LDA on PBEsol geometries gives randomly distributed substitutional Al on Rh sites in Rh in Fm-3m, no. 225 (c = 2.9/100 per lattice site) a g(E_F), electronic density of states per atom at the Fermi level of 1.2 states/(eV atom).
transition-state theory on HSE06-D3(BJ)//r2SCAN+rVV10 predicts that butanethiol adsorbed on dried amorphous SiO2, with strained, exposed Si and 1.4 free OH per nm² (1.45 nm² cell, gas at 10 Pa) (remark: not checked against measurements; one patch of a glass that a learned potential made; the slab has a lower form) has a log10 of the fractional coverage of physisorbed or chemisorbed intact molecules in equilibrium with the gas at 250 °C, not counting reactions of -2.8.